First-principles data

formula; space group; case; functional; result
Sn₂GeSiO₈; No. 35; -2.4% (010) biaxial strain; rigid-ion Morse (force field); "strain-induced change in total energy 22.09 meV per atom; half-trace of the in-plane stress tensor (compression negative) -14.92 GPa"
rock-salt LiCl; -; (110)-plane biaxial strain: +2.4%, cell clamped out of plane; PBE; "strain-induced change in total energy 4.541 meV per atom; half-trace of the in-plane stress tensor (compression negative) 1.685 GPa"
defect chalcopyrite CdAl₂S₄; No. 82; (110)-plane biaxial strain: +2.4%, cell clamped out of plane; PBEsol; "strain-induced change in total energy 7.054 meV per atom; half-trace of the in-plane stress tensor (compression negative) 2.197 GPa"
beta-SnS; -; +1.6% [001] uniaxial strain; rev-vdW-DF2; "strain-induced change in total energy 1.172 meV per atom; uniaxial stress (tension positive) 1.013 GPa"